Simulation summary

At the PET-MAD-S 1.6 (machine-learned potential) level, the tantalum niobium carbide Ta₂NbC₃ in P-3m1 (at 6 GPa) shows a V/N of 10.9 Å³ per atom.